Crystal, Case, Functional, Remark, Thermodynamic energy threshold E_thr at 0 K [eV]
gas-phase electron-impact dissociative ionization HC3N + e⁻ → CH⁺ + NCC + 2e⁻, parent molecule: cyanoacetylene, PBE0-D3(BJ)//ωB97X-D3(BJ), -, 20.31
gas-phase dissociative electron attachment e⁻ + Ru(NMe2)3 → Ru(NMe2)2⁻ + NMe2, -, r²SCAN-D4//ωB97X-D3(BJ), not checked against measurements; a ground state's spin is unsure, 2.16
polar dissociation of an isolated FeOBr molecule to FeO⁺ and Br⁻ by electron impact, -, r²SCAN-D4//ωB97X-D3(BJ), not checked against measurements, 8.85
the gas-phase dissociative ionization e⁻ + ReO2(OMe) → ReO(OMe) + O⁺ + 2 e⁻, -, r²SCAN-D4//ωB97X-D3(BJ), not checked against measurements, 20.91